Simulation summary

Q: What does DFT (r2SCAN) give for GaInS6Sc2 (P-6m2)?
A: The formation energy is -1.31 eV per atom.

Task: estimate the PET-MAD-S 1.6 (machine-learned potential) result for As4GaIn3 (R3m).
Answer: formation energy -0.37 eV per atom

Q: What does MACE-MPA-0 (machine-learned potential) give for Cu4Fe3In (Pmmm)?
A: The formation energy is 0.16 eV per atom.

Task: estimate the PET-MAD-S 1.6+D3(BJ) (machine-learned potential) result for H4PbSr (P4/nmm).
Answer: formation energy -0.16 eV per atom

Task: estimate the SevenNet-0 (machine-learned potential) result for CSeSi2Te5 (P3m1) (remark: doubtful: it includes the strain energy of another functional's geometry).
Answer: formation energy 0.58 eV per atom

Task: estimate the MACE-MPA-0 (machine-learned potential) result for HgSeTeZn (P3m1).
Answer: formation energy -0.34 eV per atom

Task: estimate the DFT-LDA result for LiICl2 (R-3m).
Answer: formation energy -0.98 eV per atom

Q: What does DFT-LDA give for AlGa5Sb6 (P3m1) (remark: doubtful: it includes the strain energy of another functional's geometry)?
A: The formation energy is -0.11 eV per atom.

Q: What does SCAN give for C2HfZr (R-3m) (remark: doubtful: it includes the strain energy of another functional's geometry)?
A: The formation energy is -1.07 eV per atom.

Q: What does DFT (PBE) give for MgMn2O4 (Fddd)?
A: The formation energy is -2.01 eV per atom.

Q: What does SevenNet-l3i5+D3(BJ) (machine-learned potential) give for CTi3O8 (R3m)?
A: The formation energy is -2.35 eV per atom.

Q: What does RPBE give for Ti2W2VN5 (I4mm) (remark: doubtful: it includes the strain energy of another functional's geometry)?
A: The formation energy is -0.64 eV per atom.

Q: What does DFT (PBEsol) give for CuFPSn (P4/mmm)?
A: The formation energy is -0.68 eV per atom.

Q: What does SevenNet-0 (machine-learned potential) give for STeZn2 (Cm)?
A: The formation energy is -0.59 eV per atom.

Q: What does PET-OMat-S (machine-learned potential) give for B2CFe2Lu (I4/mmm)?
A: The formation energy is -0.41 eV per atom.

Q: What does MACE-MPA-0 (machine-learned potential) give for Ta3Nb4WC4 (P3m1)?
A: The formation energy is -0.51 eV per atom.

Task: estimate the DFT (r2SCAN) result for Br4F2Na3Sc (I4/mmm).
Answer: formation energy -2.36 eV per atom

Q: What does DFT (PBEsol) give for Al2CoCu (P4/mmm)?
A: The formation energy is -0.41 eV per atom.

Q: What does BLYP give for Al2InN6Y3 (P3m1) (remark: doubtful: it includes the strain energy of another functional's geometry)?
A: The formation energy is -1.11 eV per atom.

Q: What does MACE-MPA-0 (machine-learned potential) give for O4SiTi (Pmma)?
A: The formation energy is -3.03 eV per atom.

Task: estimate the SevenNet-l3i5 (machine-learned potential) result for Ba2O6RuSn (Fm-3m).
Answer: formation energy -1.91 eV per atom

Q: What does DFT (PBEsol) give for NiPdSi4 (R-3m)?
A: The formation energy is -0.35 eV per atom.

Task: estimate the DFT-LDA result for ScGaO3 (I4/mcm).
Answer: formation energy -2.90 eV per atom

Task: estimate the PET-OMat-S (machine-learned potential) result for CN2VZr2 (P-3m1).
Answer: formation energy -1.20 eV per atom